Computed values

## MoNb3Hf2 [Cmmm, orthorhombic]
r²SCAN+D3(BJ)-ATM results
electronic DOS in a window of about ±0.4 eV centered on the Fermi energy: 1.071 states/eV per atom
enthalpy of mixing ΔH_mix from the Cmmm end members Hf5Mo and Nb5Mo: 50.07 meV/atom

## ordered Rb0.75Na0.25HPo [Imm2, orthorhombic]
GGA-PBEsol results
electronic DOS in a window of about ±0.4 eV centered on the Fermi energy: 0.378 states/eV per atom

## GaCo6Mo [P4/mmm, tetragonal]
LDA results
electronic DOS in a window of about ±0.4 eV centered on the Fermi energy: 1.325 states/eV per atom

## zirconium monosulfide [Cmcm, orthorhombic]
GGA-PBEsol results
electronic DOS in a window of about ±0.4 eV centered on the Fermi energy: 0.387 states/eV per atom
maximum phonon frequency at Γ (simulation cell): 342.3 cm⁻¹

## Sc3YAs3S [Amm2, orthorhombic]
r²SCAN+rVV10 results
electronic DOS in a window of about ±0.4 eV centered on the Fermi energy: 0.246 states/eV per atom

## Ag3CuMg4Ba4 [I4mm, tetragonal]
rVV10 results
electronic DOS in a window of about ±0.4 eV centered on the Fermi energy: 0.758 states/eV per atom

## NbRhCo2Ni2 [Imm2]
GGA-PBEsol results
electronic DOS in a window of about ±0.4 eV centered on the Fermi energy: 1.344 states/eV per atom
degree of spin polarisation around EF: -37.70 %
shear modulus (VRH average): 114.8 GPa
Young's modulus (Voigt–Reuss–Hill average): 296.2 GPa
maximum phonon frequency at Γ (simulation cell): 409.3 cm⁻¹
largest on-site spin moment: 1.216 Bohr magnetons

## MoCr2Si [Ama2, orthorhombic]
HSE12s+SOC results
electronic DOS in a window of about ±0.4 eV centered on the Fermi energy: 0.444 states/eV per atom
enthalpy of mixing ΔH_mix from the Pm-3n end members Mo3Si and Cr3Si: 59.57 meV/atom

## nickel diselenide [P-3m1, trigonal]
r²SCAN+D3(BJ) results
electronic DOS in a window of about ±0.4 eV centered on the Fermi energy: 0.433 states/eV per atom

## PdPtAl4 [P4/mmm]
LDA results
remark: doubtful
electronic DOS in a window of about ±0.4 eV centered on the Fermi energy: 0.333 states/eV per atom

## Ni9Pd2Li [P-3m1, trigonal]
LDA (VWN) results
electronic DOS in a window of about ±0.4 eV centered on the Fermi energy: 1.437 states/eV per atom
degree of spin polarisation around EF: -52.15 %
largest on-site spin moment: 0.613 Bohr magnetons

## ordered Al0.5Ga0.5Te [P4/mmm, tetragonal]
AM05 results
electronic DOS in a window of about ±0.4 eV centered on the Fermi energy: 0.359 states/eV per atom
maximum phonon frequency at Γ (simulation cell): 166.3 cm⁻¹

## ordered GeS0.75Se0.75Te0.5 [P3m1, trigonal]
rVV10 results
electronic DOS in a window of about ±0.4 eV centered on the Fermi energy: 0.487 states/eV per atom

## ordered Pt5Si0.5Ge0.5 [P-1, triclinic]
r²SCAN+rVV10 results
electronic DOS in a window of about ±0.4 eV centered on the Fermi energy: 0.760 states/eV per atom

## FeB-type zirconium monosilicide
r²SCAN results
electronic DOS in a window of about ±0.4 eV centered on the Fermi energy: 0.292 states/eV per atom

## Hf6C [P-31m, trigonal]
GGA-PBEsol results
electronic DOS in a window of about ±0.4 eV centered on the Fermi energy: 0.821 states/eV per atom
shear modulus (VRH average): 71.06 GPa
Young's modulus (Voigt–Reuss–Hill average): 179.3 GPa
second-order elastic constant C11: 221.2 GPa
second-order elastic constant C12: 68.14 GPa
second-order elastic constant C13: 82.12 GPa

## ordered Zr2PSe1.5S0.5 [Pm, monoclinic]
LDA results
electronic DOS in a window of about ±0.4 eV centered on the Fermi energy: 0.336 states/eV per atom

## Mo2Ti3Ge3C8 [P3m1, trigonal]
HSE results
electronic DOS in a window of about ±0.4 eV centered on the Fermi energy: 0.229 states/eV per atom

## Fe2P-type Pt2Ge [P-62m]
r²SCAN+rVV10 results
electronic DOS in a window of about ±0.4 eV centered on the Fermi energy: 0.222 states/eV per atom

## AlWNb [Imma, orthorhombic]
SCAN results
electronic DOS in a window of about ±0.4 eV centered on the Fermi energy: 0.625 states/eV per atom

## Ta2NiIrPt2Zn2 [C222]
r²SCAN-L results
electronic DOS in a window of about ±0.4 eV centered on the Fermi energy: 0.524 states/eV per atom

## YZrSb [P4/nmm]
r²SCAN+SOC results
electronic DOS in a window of about ±0.4 eV centered on the Fermi energy: 0.767 states/eV per atom

## Ni3ScB2 [P6/mmm, hexagonal]
AM05 results
electronic DOS in a window of about ±0.4 eV centered on the Fermi energy: 0.648 states/eV per atom

## Al5Nb [P6_322, hexagonal]
LDA results
electronic DOS in a window of about ±0.4 eV centered on the Fermi energy: 0.581 states/eV per atom